Calculated properties

crystal & symmetry & system & method & surface energy σ [J m-2] \\
\hline
trigonal Ga$_{2}$Ag$_{2}$MgSr (11-20) surface & P-3m1 & 9.0 Å thick & PBEsol & 0.9 \\